## Cu3AuAg2In4Sn2 in Fmm2
r²SCAN results
density ρ: 8.653 g/cm³
avg. NN distance r_NN: 2.697 Å
unit-cell edge length a: 8.966 Å
cell length b: 8.986 Å
cell length c: 12.39 Å
average nearest-neighbor distance around Au (CN = 8): 2.813 Å

## Ti6ZnSn in P4/mmm
r²SCAN results
density ρ: 5.767 g/cm³
avg. NN distance r_NN: 2.843 Å
average nearest-neighbor distance around Sn (CN = 12): 2.910 Å
average nearest-neighbor distance around Zn (CN = 12): 2.858 Å

## B8P2As2BiSb3 in Pm
HSE06 results
density ρ: 5.864 g/cm³
avg. NN distance r_NN: 2.074 Å
unit-cell edge length a: 6.093 Å
cell length b: 3.517 Å
cell length c: 11.71 Å
conventional unit-cell parameter β: 99.99 °

## Rb3TlTa2S2Br10 in Pmm2
r²SCAN results
density ρ: 4.822 g/cm³
avg. NN distance r_NN: 2.753 Å
unit-cell edge length a: 7.339 Å
cell length b: 7.345 Å
cell length c: 10.77 Å
average nearest-neighbor distance around Tl (CN = 12): 3.702 Å